## ordered NpAs0.25P0.75 [Im-3m]
OFR2 results
remark: doubtful: it includes the strain energy of another functional's geometry
mixing energy relative to NpAs and NpP in the Pm-3m structure: 10.62 meV per atom

## PtTe [R-3m]
optB88-vdW results
density of states N(E) averaged over approximately EF ± 0.4 eV: 0.459 states/eV per atom

## Nb3Se4 [P63/m], tellurium incorporated on the selenium sublattice (6-fold site), sublattice concentration 1/24
HSE06 results
substitutional energy: 1.14 eV

## TaTi3Mn8Al4 [Pm-3m]
PBEsol results
crystal density: 7.091 g/cm^3
⟨dNN⟩: 2.543 Å
a: 5.889 Å
average distance from Ti to its 8 nearest neighbors: 2.545 Å
average distance from Ta to its 8 nearest neighbors: 2.563 Å

## Y3Sc4InN8 [Cm], neutral missing scandium atom (site 1 of 4), periodic cell with 32 atoms
r2SCAN+D3(BJ) results
remark: doubtful: the moment doesn't fit the electron count, so bands are partly filled on this k-mesh
computed largest gap near EF: 1.100 eV
computed highest occupied to lowest unoccupied eigenvalue gap: 0.000 eV

## Ta6NbWC8 [Immm], neutral missing tantalum atom (site 3 of 3), periodic cell with 32 atoms
r2SCAN results
avg. 1NN radial relaxation around the defect (+ outward, − inward): 0.015 Å
largest displacement of a host atom: 0.079 Å

## MoPdSe4 [P21/c]
r2SCAN results
remark: doubtful: a missing or small moment may come from starting with too little spin, or none
density of states N(E) averaged over approximately EF ± 0.4 eV: 0.569 states/eV per atom

## Ta5S8 [C2/m], sheet, 2 layers
LDA results
computed VBM–CBM gap: 0.00 eV